First-principles data

cubic ordered Ga0.75Al0.25P (P-43m, No. 215), aluminum-site titanium (TiAl), ordered alloy, elemental reference states for all atomic chemical potentials / r²SCAN with HSE06 band edges (remark: not checked against measurements) / formation energy with Fermi level in mid gap 0.93 eV / most stable charge with Fermi level in mid gap 0.00 e
cubic ordered In0.25Al0.75As (P-43m, No. 215), magnesium interstitial (Mg(i)), ordered alloy, elemental reference states for all atomic chemical potentials / rev-vdW-DF2 with HSE06 band edges (remark: a lower state may be missing; not checked against measurements) / formation energy with Fermi level in mid gap 1.22 eV / most stable charge with Fermi level in mid gap 2 e
rhombohedral YOF (R-3m), Cr on Y's site, with the pure elements as reservoirs / rev-vdW-DF2 with HSE06 band edges (remark: not checked against measurements) / formation energy with Fermi level in mid gap 6.29 eV / most stable charge with Fermi level in mid gap 1 e
ceria (CeO2) (Fm-3m), Pb on Ce's site, with the pure elements as reservoirs / hybrid DFT (HSE06) (remark: a hybrid suits this metal reservoir poorly; not checked against measurements) / formation energy with Fermi level in mid gap 10.05 eV / most stable charge with Fermi level in mid gap 0.00 e / formation energy with Fermi level at valence band top (charge +3) 6.48 eV / formation energy with Fermi level at valence band top (charge +2) 7.27 eV / formation energy with Fermi level at valence band top (charge 0) 10.05 eV / formation energy with Fermi level at valence band top (charge -2) 14.24 eV
rhombohedral Sb2Te3, tellurium-site bismuth (BiTe), Wyckoff 6c, CN = 3 (Sb), d_avg = 3.00 Å, μi = μi(elemental phase) / r²SCAN+rVV10 with HSE06 band edges (remark: an unsure finite-size correction; not checked against measurements) / formation energy with Fermi level in mid gap 0.21 eV / most stable charge with Fermi level in mid gap -1 e
alpha-As2Te3 (C2/m), Ba on As's site, on the 4i site with 3 Te neighbours at a mean 2.67 Å, with the pure elements as reservoirs / r²SCAN+rVV10 with HSE06 band edges (remark: a lower state may be missing; not checked against measurements) / formation energy with Fermi level in mid gap -3.13 eV / most stable charge with Fermi level in mid gap -1 e
orthorhombic Ta3N5, potassium interstitial (K(i)), each chemical potential set to the energy per atom of the pure element / rev-vdW-DF2 with HSE06 band edges (remark: a lower state may be missing; not checked against measurements) / formation energy with Fermi level in mid gap -0.01 eV / most stable charge with Fermi level in mid gap 1 e
cubic boron monophosphide, erbium on the boron site, with the pure elements as reservoirs / rev-vdW-DF2 with HSE06 band edges (remark: not converged with the cell's size; the guest's 4f shell is frozen; not checked against measurements) / formation energy with Fermi level in mid gap 5.02 eV / most stable charge with Fermi level in mid gap 0.00 e
luzonite-type Ga0.75Al0.25As, tungsten interstitial (W(i)), ordered alloy, elemental reference states for all atomic chemical potentials / r²SCAN with HSE06 band edges (remark: a lower state may be missing; not checked against measurements) / formation energy with Fermi level in mid gap 4.79 eV / most stable charge with Fermi level in mid gap 1 e
YAG (Al5Y3O12) (Ia-3d, No. 230), yttrium-site chromium (CrY), each chemical potential set to the energy per atom of the pure element / r²SCAN with HSE06 band edges (remark: not checked against measurements) / formation energy with Fermi level in mid gap 5.66 eV / most stable charge with Fermi level in mid gap 0.00 e
Al7BN8 (Cm), Re on Al's site, an ordered alloy, on the 4b site with 4 N neighbours at a mean 1.90 Å, with the pure elements as reservoirs / rev-vdW-DF2 with HSE06 band edges (remark: not checked against measurements) / formation energy with Fermi level in mid gap 6.08 eV / most stable charge with Fermi level in mid gap 1 e
2H-MoSe2 (P6_3/mmc, No. 194), molybdenum-site palladium (PdMo), each chemical potential set to the energy per atom of the pure element / r²SCAN+rVV10 with HSE06 band edges (remark: not checked against measurements) / formation energy with Fermi level in mid gap 4.04 eV / most stable charge with Fermi level in mid gap -1 e
alpha-Ga2O3 (R-3c, No. 167), gallium-site calcium (CaGa), each chemical potential set to the energy per atom of the pure element / hybrid DFT (HSE06) (remark: not checked against measurements) / formation energy with Fermi level in mid gap -0.15 eV / most stable charge with Fermi level in mid gap -1 e / formation energy with Fermi level at valence band top (charge +2) 0.01 eV / formation energy with Fermi level at valence band top (charge +1) 0.40 eV / formation energy with Fermi level at valence band top (charge -1) 2.17 eV
InAlP2 (P-4m2), Fe on Al's site, with the pure elements as reservoirs / hybrid DFT (HSE06) (remark: a hybrid suits this metal reservoir poorly; not checked against measurements) / formation energy with Fermi level in mid gap 1.30 eV / most stable charge with Fermi level in mid gap -1 e / formation energy with Fermi level at valence band top (charge 0) 1.70 eV / formation energy with Fermi level at valence band top (charge -1) 2.44 eV
trigonal NbLiO3, potassium interstitial (K(i)), each chemical potential set to the energy per atom of the pure element / hybrid DFT (HSE06) (remark: a lower state may be missing; the guest may have taken a host atom's site; not checked against measurements) / formation energy with Fermi level in mid gap -0.20 eV / most stable charge with Fermi level in mid gap 1 e / formation energy with Fermi level at valence band top (charge +1) -2.76 eV / formation energy with Fermi level at valence band top (charge 0) 1.61 eV
1T-HfS2, sulfur-site selenium (SeS), each chemical potential set to the energy per atom of the pure element / rev-vdW-DF2 with HSE06 band edges (remark: not checked against measurements) / formation energy with Fermi level in mid gap 0.43 eV / most stable charge with Fermi level in mid gap 0.00 e
monoclinic BiSbTe3 (P2/m, No. 10), palladium interstitial (Pd(i)), ordered alloy, elemental reference states for all atomic chemical potentials / hybrid DFT (HSE06) (remark: an unsure finite-size correction; a lower state may be missing; a hybrid suits this metal reservoir poorly; not checked against measurements) / formation energy with Fermi level in mid gap -0.19 eV / most stable charge with Fermi level in mid gap 0.00 e / formation energy with Fermi level at valence band top (charge 0) -0.19 eV
galena (PbS) (Fm-3m, No. 225), lead-site gold (AuPb), each chemical potential set to the energy per atom of the pure element / r²SCAN+rVV10 with HSE06 band edges (remark: not checked against measurements) / formation energy with Fermi level in mid gap 1.71 eV / most stable charge with Fermi level in mid gap -1 e
orthorhombic germanium(II) selenide, gadolinium on the germanium site, with the pure elements as reservoirs / rev-vdW-DF2 with HSE06 band edges (remark: not converged with the cell's size; the guest's 4f shell is frozen; not checked against measurements) / formation energy with Fermi level in mid gap -3.21 eV / most stable charge with Fermi level in mid gap 1 e
cubic ordered AlSb0.125As0.875 (F-43m, No. 216), ruthenium interstitial (Ru(i)), ordered alloy, elemental reference states for all atomic chemical potentials / r²SCAN with HSE06 band edges (remark: a lower state may be missing; not checked against measurements) / formation energy with Fermi level in mid gap 2.07 eV / most stable charge with Fermi level in mid gap 1 e
Mg3CdTe4 (P-43m), Pb on Mg's site, an ordered alloy, with the pure elements as reservoirs / hybrid DFT (HSE06) (remark: not checked against measurements) / formation energy with Fermi level in mid gap 2.01 eV / most stable charge with Fermi level in mid gap 0.00 e / formation energy with Fermi level at valence band top (charge +2) 0.88 eV / formation energy with Fermi level at valence band top (charge +1) 1.19 eV / formation energy with Fermi level at valence band top (charge 0) 2.01 eV
2H-MoTe2, molybdenum-site vanadium, each chemical potential set to the energy per atom of the pure element / rev-vdW-DF2 with HSE06 band edges (remark: not checked against measurements) / formation energy with Fermi level in mid gap -0.20 eV / most stable charge with Fermi level in mid gap -1 e
3R-MoS2 (R3m), Be on Mo's site, with the pure elements as reservoirs / rev-vdW-DF2 with HSE06 band edges (remark: a lower state may be missing; not checked against measurements) / formation energy with Fermi level in mid gap 4.31 eV / most stable charge with Fermi level in mid gap -1 e
MgZn7Se8 (F-43m), Au on Zn's site, an ordered alloy, on the 4b site with 4 Se neighbours at a mean 2.47 Å, with the pure elements as reservoirs / rev-vdW-DF2 with HSE06 band edges (remark: not checked against measurements) / formation energy with Fermi level in mid gap 2.34 eV / most stable charge with Fermi level in mid gap -1 e
cubic TiSrO3, strontium-site gadolinium (GdSr), each chemical potential set to the energy per atom of the pure element / rev-vdW-DF2 with HSE06 band edges (remark: the guest's 4f shell is frozen; not checked against measurements) / formation energy with Fermi level in mid gap -1.77 eV / most stable charge with Fermi level in mid gap 1 e
cubic ordered AlSb0.75As0.25 (P-43m, No. 215), silicon interstitial (Si(i)), ordered alloy, elemental reference states for all atomic chemical potentials / r²SCAN+rVV10 with HSE06 band edges (remark: a lower state may be missing; not checked against measurements) / formation energy with Fermi level in mid gap 2.55 eV / most stable charge with Fermi level in mid gap 2 e
Al2SbAs (P-4m2), interstitial K, an ordered alloy, with the pure elements as reservoirs / hybrid DFT (HSE06) (remark: a lower state may be missing; not checked against measurements) / formation energy with Fermi level in mid gap 1.82 eV / most stable charge with Fermi level in mid gap 1 e / formation energy with Fermi level at valence band top (charge +1) 1.15 eV
tetragonal ordered Ga0.5Al0.5Sb (P-4m2, No. 115), gallium-site arsenic (AsGa), ordered alloy, elemental reference states for all atomic chemical potentials / hybrid DFT (HSE06) (remark: not checked against measurements) / formation energy with Fermi level in mid gap 1.82 eV / most stable charge with Fermi level in mid gap 0.00 e / formation energy with Fermi level at valence band top (charge +2) 1.16 eV / formation energy with Fermi level at valence band top (charge +1) 1.31 eV / formation energy with Fermi level at valence band top (charge 0) 1.82 eV
hexagonal CdS, cadmium-site calcium (CaCd), each chemical potential set to the energy per atom of the pure element / rev-vdW-DF2 with HSE06 band edges (remark: not checked against measurements) / formation energy with Fermi level in mid gap -2.48 eV / most stable charge with Fermi level in mid gap 0.00 e
YAl3N4 (Cm), Re on Y's site, an ordered alloy, with the pure elements as reservoirs / rev-vdW-DF2 with HSE06 band edges (remark: not checked against measurements) / formation energy with Fermi level in mid gap 3.62 eV / most stable charge with Fermi level in mid gap 1 e
zircon-type ZrSiO4, silicon-site palladium (PdSi), each chemical potential set to the energy per atom of the pure element / r²SCAN with HSE06 band edges (remark: not converged with the cell's size; not checked against measurements) / formation energy with Fermi level in mid gap 10.43 eV / most stable charge with Fermi level in mid gap -1 e